Relaxed structures from a DFT study of these cases:
- C on O's site with added H near the interface of amorphous Al2O3 on amorphous In3GaZn2O8
- C on O's site near the interface of amorphous Al2O3 on amorphous In3GaZn2O8

They can include metastable forms and reference structures, such as a clean host or a free molecule. Learned potentials proposed many of the starting structures, and made any amorphous part.

A periodic cell (Al52CGa10HIn30O157Zn20, charge +7), relaxed in r2SCAN:
271
Lattice="11 0 0 0 11 0 0 0 26.1985" pbc="T T T"
O 0.367 10.018 0.275
O 7.597 9.443 0.362
In 8.281 3.483 0.483
In 2.612 3.815 0.62
O 5.597 7.157 0.645
Zn 6.903 0.2 0.807
Zn 3.601 0.357 0.796
O 9.137 5.221 1.071
Ga 5.834 5.29 1.05
In 3.529 7.432 1.126
O 6.063 3.218 1.177
In 0.028 6.042 1.153
O 1.386 7.666 1.222
In 9.461 9.086 1.171
O 3.943 5.223 1.424
Zn 0.111 2.53 1.603
O 9.272 2.275 1.839
O 3.309 9.679 1.763
O 3.358 2.088 1.927
Zn 1.383 9.643 1.994
O 1.039 4.182 2.216
O 5.846 0.1 2.512
O 0.871 0.885 2.549
O 9.773 7.462 2.507
O 8.974 10.472 2.723
In 5.435 2.142 2.775
O 6.611 5.627 2.797
Zn 8.574 5.815 2.834
O 4.077 7.282 3.194
Ga 2.348 1.627 3.413
Zn 4.252 5.167 3.373
In 4.467 9.494 3.487
Ga 10.438 0.176 3.557
Zn 9.025 2.728 3.672
O 0.386 9.516 3.755
O 7.291 1.948 3.926
O 9.598 4.525 4.134
O 4.768 3.47 4.233
O 6.274 8.936 4.246
In 7.361 10.717 4.186
In 0.745 4.535 4.28
Ga 10.297 7.925 4.287
O 3.25 0.284 4.357
Zn 2.56 7.192 4.421
O 0.675 6.672 4.463
In 6.423 6.897 4.55
O 10.217 1.488 4.829
O 1.789 2.693 4.828
O 2.776 5.294 4.755
O 8.608 7.177 4.966
Zn 1.75 9.986 5.097
O 3.232 8.804 5.269
In 6.445 2.81 5.606
O 6.862 4.917 5.672
O 8.727 10.22 5.773
O 6.219 0.494 5.905
Zn 4.253 0.544 5.985
In 3.334 3.852 6.016
In 8.945 5.069 6.07
O 5.243 6.926 6.32
O 10.751 8.317 6.259
Zn 1.159 1.65 6.405
O 4.625 2.369 6.646
Zn 0.679 6.622 6.596
In 9.393 0.945 6.701
O 0.096 4.786 6.681
O 1.046 10.754 6.676
O 8.296 2.874 6.778
In 8.679 8.403 6.887
In 4.057 8.34 7.16
Zn 5.894 5.419 7.285
O 2.147 2.918 7.569
O 8.861 6.437 7.615
O 1.939 7.712 7.697
Ga 0.639 9.249 7.724
O 4.213 10.467 7.727
O 6.852 8.841 7.905
In 6.364 10.877 7.906
O 4.138 4.727 8.034
O 10.848 1.703 8.097
O 8.275 0.641 8.492
In 0.365 3.71 8.507
In 3.955 2.567 8.622
O 9.939 9.188 8.689
In 7.681 2.759 8.794
O 6.714 4.688 8.981
O 5.786 1.629 9.076
Zn 8.422 5.666 9.258
Zn 0.897 0.685 9.364
O 4.262 8.228 9.365
O 1.469 9.823 9.383
O 9.444 3.98 9.542
Zn 2.238 7.434 9.592
In 6.504 8.218 9.826
In 3.474 10.23 9.753
In 4.771 5.238 9.95
O 2.765 1.273 10.056
Ga 10.033 8.175 10.213
O 1.586 3.869 10.299
O 8.415 7.247 10.419
In 8.608 10.975 10.432
O 0.454 7.056 10.457
O 6.627 10.185 10.541
O 4.44 3.34 10.715
O 7.818 1.93 10.909
O 10.672 0.98 11.011
O 3.057 6.225 11.005
O 5.906 6.573 11.04
Zn 5.836 1.94 11.053
Ga 2.757 2.758 11.232
O 9.68 9.503 11.547
In 9.03 3.414 11.558
In 1.118 5.463 11.605
O 3.644 9.599 11.805
In 4.362 7.484 12.135
Zn 7.667 6.606 12.16
C 10.879 0.907 12.274
O 10.804 3.879 12.336
Zn 5.681 10.314 12.35
O 7.764 4.717 12.523
O 1.126 0.63 12.69
O 5.272 1.117 12.685
O 6.048 8.515 12.812
O 9.966 1.142 13.098
O 2.831 2.959 13.088
Ga 9.789 8.928 13.284
In 2.388 9.359 13.393
O 8.562 7.596 13.591
O 0.831 5.746 13.732
O 0.552 8.49 13.703
O 3.302 7.48 13.872
Ga 1.728 1.833 14.006
Al 10.81 4.355 14.002
O 5.629 3.753 14.118
Ga 5.907 1.898 14.204
Al 7.441 4.242 14.205
O 7.724 2.42 14.341
Zn 3.833 4.204 14.38
In 6.964 8.555 14.633
O 6.696 10.688 14.735
O 0.692 3.087 14.817
O 9.318 4.643 14.817
Al 0.711 7.1 14.823
O 9.54 9.935 14.849
In 8.751 0.829 15.131
O 7.137 5.68 15.307
O 2.882 9.411 15.428
H 10.493 2.519 15.581
O 1.782 1.028 15.689
Al 3.565 7.599 15.729
O 3.976 5.677 15.8
O 10.2 7.244 15.781
Al 8.846 6.04 15.856
O 5.497 7.662 15.931
O 5.247 1.55 15.987
O 1.87 6.832 16.075
O 2.986 3.42 16.299
Al 9.755 8.911 16.311
Al 6.189 0.09 16.41
O 10.139 2.135 16.429
Al 5.685 5.826 16.38
Al 1.878 10.423 16.393
Al 1.312 2.641 16.586
O 8.048 8.385 16.567
Al 2.345 5.194 16.67
O 7.853 0.358 16.966
O 0.298 9.733 16.956
Al 4.552 2.818 17.061
O 0.63 4.28 17.087
O 5.697 4.157 17.225
O 5.483 9.796 17.323
O 8.825 5.155 17.408
Al 9.716 3.611 17.468
Al 6.513 8.235 17.5
O 3.66 7.874 17.747
O 8.049 2.891 17.947
O 6.547 6.401 17.947
O 2.737 10.555 17.965
Al 7.231 4.479 18.112
O 1.375 2.17 18.343
Al 4.098 9.457 18.346
O 2.475 5.372 18.408
Al 7.891 1.242 18.486
O 4.134 2.019 18.561
Al 0.638 9.596 18.73
Al 2.661 7.033 18.945
Al 2.588 1.052 19.021
Al 0.998 4.509 19.064
O 6.405 0.598 19.183
O 10.351 3.458 19.167
O 1.269 8.055 19.173
O 6.761 8.547 19.239
O 10.023 9.108 19.297
O 9.373 0.866 19.39
O 10.9 5.823 19.416
Al 10.925 1.769 19.524
O 0.883 0.114 19.602
Al 7.144 6.823 19.727
O 7.5 4.779 19.849
Al 10.558 7.476 19.992
Al 5.084 1.546 20.088
Al 9.344 5.103 20.055
O 8.837 6.865 20.134
O 4.461 9.401 20.114
Al 6.325 9.974 20.349
Al 9.413 10.362 20.359
O 3.4 6.804 20.515
O 3.347 0.888 20.589
O 1.832 4.266 20.765
O 5.877 6.368 20.877
O 5.956 2.826 21.009
O 7.912 10.236 21.124
O 0.56 1.882 21.183
Al 4.792 7.73 21.337
O 5.557 0.351 21.443
Al 6.096 4.628 21.374
Al 0.959 0.166 21.587
Al 2.921 5.476 21.577
O 2.055 9.789 21.597
Al 3.787 10.405 21.62
O 9.813 4.625 21.656
O 0.102 7.441 21.666
O 10.388 10.418 21.789
O 6.126 8.787 21.936
Al 1.411 3.094 22.058
O 4.328 4.561 22.173
Al 6.529 1.648 22.381
Al 1.673 8.145 22.431
Al 0.084 5.75 22.568
O 3.621 8.298 22.604
O 8.191 2.26 22.733
O 1.873 6.275 22.745
Al 7.495 9.559 22.716
O 7.174 4.848 22.838
O 2.772 2.44 23.022
Al 8.796 4.063 23.012
O 0.625 4.024 23.273
O 1.022 0.46 23.445
O 3.965 10.912 23.381
Al 4.149 3.423 23.536
O 8.933 8.876 23.515
Al 10.392 9.964 23.488
O 6.998 0.073 23.61
O 5.593 2.401 23.719
O 9.81 5.856 23.814
Al 2.649 0.903 23.931
O 0.717 8.8 23.904
O 4.997 6.427 24.042
Al 4.153 7.902 24.24
Al 8.586 1.513 24.326
Al 6.543 5.753 24.251
Al 5.398 10.803 24.421
Al 9.233 7.35 24.46
O 9.843 0.286 24.63
O 9.349 3.329 24.634
O 5.413 9.085 24.847
Al 0.09 3.782 24.913
O 7.545 7.092 24.887
O 4.018 3.39 25.317
Al 0.528 0.574 25.422
O 2.821 8.029 25.373
O 2.334 0.592 25.596
Al 5.719 2.626 25.606
O 6.586 4.571 25.568
O 7.488 1.765 25.714
Al 1.045 8.403 25.66
O 5.202 0.776 25.899
O 0.464 2.313 25.873
O 1.038 4.929 25.858
O 10.282 7.704 25.856
Al 6.575 8.208 25.872

A periodic cell (Al52CGa10HIn30O157Zn20, charge +7), relaxed in r2SCAN:
271
Lattice="11 0 0 0 11 0 0 0 26.1985" pbc="T T T"
O 0.345 10.005 0.284
O 5.484 7.118 0.44
O 7.572 9.424 0.389
In 8.272 3.469 0.456
In 2.597 3.787 0.589
Zn 6.859 0.189 0.772
Zn 3.587 0.343 0.752
O 9.075 5.23 1.04
Ga 5.795 5.289 0.991
O 6.079 3.244 1.134
In 3.48 7.418 1.142
In 10.994 6.017 1.152
O 1.351 7.652 1.223
In 9.446 9.073 1.187
O 3.916 5.203 1.411
Zn 0.112 2.497 1.603
O 9.268 2.273 1.814
O 3.294 9.677 1.752
O 3.35 2.072 1.9
Zn 1.37 9.646 1.997
O 1.016 4.168 2.21
O 5.839 0.107 2.493
O 9.765 7.437 2.51
O 0.875 0.869 2.566
In 5.445 2.153 2.739
O 6.568 5.685 2.737
O 8.98 10.461 2.735
Zn 8.542 5.804 2.824
O 4.079 7.286 3.178
Ga 2.359 1.626 3.416
Zn 4.272 5.158 3.359
In 4.459 9.508 3.477
Ga 10.44 0.158 3.585
Zn 9.028 2.723 3.654
O 0.389 9.499 3.764
O 7.286 1.949 3.909
O 9.59 4.526 4.123
O 4.77 3.452 4.211
O 6.27 8.945 4.228
In 7.364 10.723 4.191
In 0.747 4.527 4.277
Ga 10.299 7.907 4.291
O 3.264 0.284 4.362
Zn 2.575 7.184 4.433
O 0.684 6.662 4.47
In 6.423 6.908 4.551
O 2.791 5.284 4.74
O 10.201 1.497 4.821
O 1.797 2.689 4.836
O 8.604 7.18 4.961
Zn 1.759 9.98 5.106
O 3.241 8.8 5.27
In 6.45 2.805 5.599
O 6.854 4.916 5.647
O 8.746 10.226 5.769
O 6.24 0.501 5.926
Zn 4.273 0.55 5.991
In 3.348 3.867 6.028
In 8.94 5.063 6.067
O 5.242 6.92 6.315
O 10.751 8.303 6.27
Zn 1.188 1.656 6.436
Zn 0.698 6.622 6.603
In 9.403 0.955 6.708
O 4.635 2.38 6.653
O 0.086 4.798 6.699
O 1.022 10.756 6.663
O 8.292 2.885 6.788
In 8.681 8.41 6.892
In 4.076 8.346 7.167
Zn 5.931 5.431 7.295
O 2.166 2.944 7.585
O 8.768 6.431 7.602
O 1.949 7.718 7.71
Ga 0.639 9.252 7.735
O 4.22 10.475 7.73
O 6.844 8.847 7.894
In 6.373 10.89 7.946
O 4.163 4.74 8.048
O 10.866 1.723 8.095
O 8.295 0.653 8.505
In 0.38 3.727 8.532
In 3.981 2.583 8.64
O 9.944 9.172 8.697
In 7.689 2.771 8.815
O 6.727 4.704 9.005
O 5.801 1.639 9.119
Zn 8.456 5.669 9.278
Zn 0.907 0.714 9.384
O 4.276 8.228 9.367
O 1.464 9.852 9.379
O 9.459 3.987 9.567
Zn 2.257 7.412 9.602
In 6.531 8.198 9.816
In 3.468 10.234 9.752
In 4.786 5.26 9.973
O 2.782 1.294 10.059
Ga 10.055 8.196 10.248
O 1.583 3.895 10.335
O 8.442 7.249 10.436
In 8.626 0.003 10.456
O 0.475 7.074 10.482
O 6.647 10.175 10.503
O 4.456 3.356 10.732
O 7.834 1.954 10.924
O 10.695 1.026 11.019
O 3.075 6.236 11.032
Zn 5.856 1.998 11.13
O 5.934 6.589 11.081
Ga 2.763 2.778 11.247
In 9.062 3.413 11.596
O 9.693 9.536 11.562
In 1.118 5.488 11.668
O 3.66 9.627 11.808
Zn 7.719 6.594 12.187
In 4.386 7.495 12.176
C 10.926 0.947 12.283
Zn 5.68 10.322 12.258
O 10.807 3.915 12.399
O 7.849 4.726 12.624
O 1.172 0.684 12.681
O 5.442 1.107 12.779
O 6.037 8.573 12.879
O 10.008 1.159 13.109
O 2.906 2.948 13.092
Ga 9.772 9.023 13.331
In 2.4 9.386 13.412
O 8.574 7.647 13.586
O 0.736 5.829 13.758
O 0.539 8.605 13.784
O 3.286 7.506 13.88
Ga 1.768 1.881 14.037
Al 10.803 4.374 14.087
O 5.697 3.744 14.178
Ga 5.994 1.898 14.344
Al 7.498 4.237 14.305
O 7.812 2.4 14.445
Zn 3.875 4.142 14.459
In 6.981 8.51 14.692
O 0.725 3.114 14.814
Al 0.677 7.17 14.87
O 9.381 10.027 14.867
H 5.306 10.377 14.923
O 9.348 4.638 15.008
O 6.256 10.54 15.047
In 9.199 1.124 15.324
O 7.157 5.706 15.367
O 2.947 9.445 15.448
O 1.799 1.027 15.686
O 3.966 5.688 15.799
O 10.172 7.341 15.809
Al 3.555 7.598 15.756
Al 8.845 6.126 15.968
O 5.472 7.666 15.966
O 5.253 1.603 16.075
O 1.865 6.863 16.086
O 2.952 3.434 16.299
Al 9.69 9.008 16.345
Al 5.66 5.824 16.406
Al 1.885 10.436 16.39
Al 1.159 2.638 16.574
O 8.013 8.358 16.616
O 10.386 2.097 16.74
Al 2.328 5.209 16.69
Al 6.206 0.275 16.879
O 8.008 0.352 16.885
O 0.294 9.758 16.934
Al 4.495 2.861 17.113
O 0.636 4.372 17.078
O 5.673 4.173 17.255
Al 9.805 3.721 17.36
O 8.889 5.285 17.525
Al 6.447 8.224 17.541
O 5.47 9.797 17.465
O 8.124 2.996 17.683
O 3.667 7.852 17.794
O 6.534 6.378 17.961
O 2.667 10.556 18.003
Al 7.258 4.508 18.069
Al 8.023 1.394 18.332
O 2.533 5.363 18.435
Al 4.036 9.452 18.39
O 1.39 2.352 18.459
O 4.015 2.076 18.599
O 6.34 1.012 18.651
Al 0.696 9.603 18.715
Al 2.535 1.106 19.075
Al 1.063 4.441 19.057
Al 2.735 7.004 19.054
O 10.283 3.521 19.151
O 1.333 8.065 19.216
O 6.726 8.464 19.278
O 10.064 9.107 19.258
O 9.291 0.911 19.445
Al 10.859 1.829 19.471
O 0.024 5.806 19.485
O 0.82 0.173 19.554
Al 7.164 6.763 19.718
O 7.516 4.708 19.825
Al 5.114 1.531 19.966
Al 9.408 5.058 19.972
O 8.873 6.817 20.048
Al 10.586 7.458 19.967
O 4.421 9.447 20.111
Al 9.362 10.335 20.303
Al 6.225 9.686 20.498
O 3.355 0.806 20.606
O 3.478 6.74 20.645
O 1.85 4.197 20.781
O 5.967 6.297 20.932
O 5.929 2.816 20.967
O 7.9 9.976 21.06
O 5.819 0.364 21.169
O 0.463 1.893 21.168
Al 6.171 4.561 21.314
Al 0.853 0.176 21.521
O 1.872 9.737 21.518
O 9.796 4.633 21.632
Al 2.887 5.394 21.607
Al 3.603 10.207 21.561
O 0.026 7.446 21.683
Al 4.873 7.38 21.829
O 10.282 10.453 21.775
Al 1.353 3.058 22.052
O 6.073 8.73 22.069
O 4.326 4.53 22.23
Al 6.575 1.63 22.263
Al 1.59 8.116 22.418
Al 0.032 5.742 22.534
O 3.516 8.418 22.617
O 8.202 2.272 22.705
O 1.824 6.259 22.73
Al 7.532 9.516 22.722
O 7.167 4.808 22.831
O 2.71 2.382 23.002
Al 8.811 4.078 23.009
O 3.996 10.918 23.235
O 0.592 4.008 23.268
O 0.979 0.404 23.394
O 7.038 0.061 23.547
Al 4.131 3.298 23.476
Al 10.396 9.978 23.467
O 5.061 6.701 23.608
O 8.949 8.869 23.552
O 5.567 2.257 23.661
Al 2.622 0.815 23.84
O 9.761 5.83 23.805
O 0.694 8.788 23.916
Al 6.485 5.795 24.148
Al 8.571 1.499 24.288
Al 4.104 8.07 24.257
Al 5.408 10.907 24.328
Al 9.209 7.331 24.463
O 9.838 0.291 24.634
O 9.35 3.309 24.643
O 7.488 7.112 24.835
Al 0.093 3.752 24.909
O 5.38 9.189 24.864
O 4 3.358 25.261
Al 0.526 0.547 25.413
O 2.791 8.005 25.384
O 2.339 0.484 25.512
O 6.438 4.608 25.462
Al 5.705 2.633 25.559
O 7.463 1.772 25.672
Al 1.006 8.387 25.665
Al 6.543 8.243 25.836
O 5.186 0.794 25.869
O 0.523 2.289 25.871
O 1.016 4.915 25.856
O 10.25 7.677 25.866

A periodic cell (Al52CGa10HIn30O157Zn20, charge +5), relaxed in r2SCAN:
271
Lattice="11 0 0 0 11 0 0 0 26.1985" pbc="T T T"
O 7.581 9.471 0.321
O 0.354 10.067 0.258
In 8.266 3.509 0.442
In 2.59 3.829 0.595
O 5.6 7.194 0.648
Zn 6.87 0.21 0.789
Zn 3.583 0.371 0.762
Ga 5.819 5.316 1.034
O 6.042 3.217 1.149
O 9.133 5.238 1.063
In 0.014 6.084 1.149
In 3.521 7.457 1.102
O 1.375 7.703 1.2
In 9.441 9.129 1.151
O 3.928 5.241 1.395
Zn 0.082 2.56 1.601
O 3.288 9.705 1.744
O 9.239 2.295 1.807
O 3.333 2.095 1.894
Zn 1.362 9.671 1.98
O 1.022 4.201 2.204
O 5.821 0.117 2.488
O 0.841 0.911 2.541
O 9.744 7.499 2.478
O 8.94 10.5 2.704
In 5.413 2.16 2.76
O 6.586 5.632 2.777
Zn 8.548 5.843 2.825
O 4.04 7.293 3.171
Ga 2.335 1.64 3.396
Zn 4.206 5.169 3.356
In 4.428 9.506 3.481
Ga 10.406 0.192 3.551
Zn 8.976 2.734 3.644
O 0.366 9.542 3.73
O 7.247 1.958 3.933
O 9.552 4.526 4.106
O 4.718 3.471 4.209
O 6.241 8.94 4.215
In 7.32 10.726 4.189
O 3.243 0.298 4.34
In 0.702 4.541 4.271
Ga 10.264 7.938 4.268
O 0.642 6.675 4.392
Zn 2.524 7.2 4.408
In 6.379 6.897 4.546
O 2.74 5.302 4.74
O 10.161 1.501 4.815
O 1.757 2.707 4.793
O 8.562 7.169 4.92
Zn 1.724 10.004 5.086
O 3.197 8.808 5.253
In 6.38 2.812 5.618
O 6.794 4.923 5.654
O 8.713 10.218 5.735
O 6.203 0.503 5.934
Zn 4.221 0.536 6.007
In 3.283 3.885 6.037
In 8.881 5.053 6.046
O 10.716 8.318 6.182
Zn 1.073 1.682 6.343
O 5.171 6.915 6.29
O 4.56 2.376 6.636
O 0.04 4.794 6.629
Zn 0.624 6.621 6.561
In 9.266 0.973 6.685
O 1.079 10.757 6.689
O 8.215 2.905 6.791
In 8.64 8.406 6.879
In 4.01 8.34 7.161
Zn 5.849 5.438 7.299
O 2.085 2.955 7.543
O 8.78 6.424 7.572
O 1.876 7.684 7.677
Ga 0.609 9.228 7.69
O 4.175 10.462 7.723
O 10.79 1.76 7.923
O 6.787 8.84 7.863
O 4.084 4.74 8.028
In 6.311 10.889 7.974
O 8.221 0.662 8.516
In 0.305 3.737 8.494
In 3.891 2.572 8.626
O 9.921 9.106 8.594
In 7.634 2.792 8.842
O 6.649 4.713 8.981
O 5.739 1.666 9.099
Zn 0.852 0.687 9.171
Zn 8.374 5.68 9.246
O 4.182 8.209 9.325
O 1.402 9.813 9.356
O 9.415 4.021 9.56
Zn 2.123 7.393 9.596
In 6.415 8.197 9.788
In 3.401 10.221 9.768
O 2.703 1.275 9.911
In 4.653 5.225 9.983
Ga 9.983 8.198 10.191
O 1.443 3.892 10.305
O 0.346 6.999 10.448
O 8.338 7.287 10.351
In 8.502 0.071 10.527
O 6.575 10.178 10.48
O 10.442 1.135 10.594
O 4.275 3.317 10.723
O 7.746 2.075 10.935
O 2.957 6.235 11.023
O 5.797 6.576 11.017
Zn 5.749 2.026 11.095
Ga 2.529 2.688 11.229
O 9.682 9.545 11.474
In 9.092 3.477 11.62
In 1.016 5.45 11.711
C 10.806 1.121 11.846
O 3.707 9.656 11.787
O 1.064 1.273 12.055
Zn 7.642 6.667 12.102
In 4.241 7.548 12.129
Zn 5.671 10.236 12.311
O 7.806 4.799 12.539
O 10.809 3.874 12.568
O 9.938 0.974 12.742
O 5.502 1.071 12.733
O 6.078 8.415 12.773
O 2.794 2.895 13.087
Ga 9.9 9.059 13.248
O 8.692 7.674 13.463
In 2.507 9.768 13.628
O 0.633 8.59 13.722
Ga 1.892 1.385 13.817
O 0.953 5.681 13.819
O 3.287 7.754 13.895
Ga 6.128 1.913 14.209
O 5.787 3.741 14.166
Al 7.602 4.259 14.216
Zn 3.89 4.002 14.305
O 7.947 2.39 14.355
Al 0.073 4.16 14.368
In 7.009 8.18 14.582
O 0.537 2.317 14.727
H 7.712 10.463 14.712
Al 0.803 7.147 14.781
O 9.514 10.105 14.819
O 6.735 10.387 14.759
O 9.39 4.548 14.878
In 9.483 1.23 15.22
O 7.248 5.77 15.28
O 4.02 5.698 15.627
O 10.235 7.268 15.735
Al 3.604 7.65 15.728
O 3.109 9.45 15.69
O 5.41 1.486 15.923
Al 8.998 5.968 15.892
O 5.534 7.639 15.951
O 3.084 3.385 16.132
O 1.944 6.929 16.079
O 0.779 4.372 16.159
Al 9.784 8.965 16.246
Al 5.69 5.812 16.309
Al 6.319 0.034 16.42
Al 1.169 2.615 16.531
Al 2.395 5.183 16.45
O 8.085 8.431 16.551
Al 1.967 10.369 16.564
O 7.992 0.434 16.829
O 1.994 1.071 16.786
O 10.358 2.147 16.918
Al 4.59 2.779 16.91
O 0.323 9.703 16.938
O 5.68 4.182 17.155
O 8.824 5.117 17.446
O 5.535 9.781 17.351
Al 6.564 8.22 17.488
Al 9.479 3.489 17.575
O 3.816 7.726 17.807
O 6.582 6.38 17.94
O 7.849 2.88 17.962
Al 7.144 4.534 18.137
O 2.412 5.288 18.246
O 2.646 10.234 18.245
Al 7.893 1.197 18.419
O 4.182 1.994 18.413
Al 4.146 9.342 18.358
O 1.392 2.691 18.582
Al 2.521 1.151 18.725
Al 0.786 9.62 18.739
Al 2.663 6.928 18.871
O 6.418 0.552 19.128
O 1.294 7.988 19.125
O 10.156 3.527 19.215
Al 1.197 4.407 19.244
O 6.816 8.535 19.238
O 10.143 9.136 19.322
O 9.316 0.909 19.418
O 0.839 0.293 19.454
Al 10.865 1.874 19.476
O 0.059 5.739 19.492
Al 7.199 6.817 19.72
O 7.483 4.806 19.876
Al 10.658 7.453 19.927
Al 5.056 1.557 19.965
Al 9.418 5.071 20.017
O 8.929 6.833 19.991
O 4.516 9.366 20.136
Al 6.351 9.975 20.324
Al 9.432 10.376 20.312
O 3.317 0.931 20.402
O 3.403 6.757 20.474
O 5.907 2.852 20.946
O 1.947 4.28 20.885
O 5.901 6.414 20.877
O 7.933 10.234 21.101
O 0.499 1.96 21.175
Al 6.106 4.66 21.343
Al 4.789 7.779 21.281
O 5.538 0.387 21.375
Al 0.962 0.245 21.469
O 2.051 9.842 21.499
Al 3.771 10.51 21.48
O 0.116 7.464 21.641
O 9.799 4.68 21.679
Al 2.966 5.536 21.663
O 10.412 10.471 21.733
O 6.139 8.805 21.958
Al 1.415 3.09 22.092
O 4.374 4.605 22.227
Al 6.494 1.688 22.298
Al 1.672 8.18 22.393
Al 0.088 5.785 22.568
O 3.59 8.263 22.567
O 8.161 2.273 22.686
Al 7.524 9.573 22.691
O 7.168 4.861 22.831
O 1.864 6.316 22.785
O 2.788 2.425 23.011
Al 8.769 4.041 22.974
O 0.633 4.045 23.283
O 3.956 10.908 23.297
O 1.008 0.479 23.386
Al 10.443 10.035 23.43
Al 4.156 3.417 23.525
O 8.976 8.926 23.487
O 7.014 0.095 23.58
O 5.59 2.387 23.692
Al 2.636 0.873 23.882
O 9.867 5.912 23.854
O 0.739 8.85 23.877
O 4.993 6.458 24.102
Al 6.544 5.781 24.237
Al 4.134 7.93 24.208
Al 8.519 1.484 24.275
Al 9.248 7.406 24.441
Al 5.389 10.821 24.353
O 9.84 0.33 24.593
O 9.32 3.352 24.602
O 7.549 7.137 24.845
O 5.39 9.116 24.82
Al 0.053 3.839 24.904
O 4.019 3.4 25.302
Al 0.508 0.624 25.406
O 2.816 8.076 25.361
O 2.317 0.604 25.552
Al 5.702 2.614 25.592
O 6.593 4.609 25.566
Al 1.038 8.449 25.637
O 7.464 1.776 25.688
O 5.177 0.776 25.85
O 10.277 7.763 25.849
Al 6.554 8.231 25.835
O 0.454 2.359 25.864
O 1.024 4.966 25.857
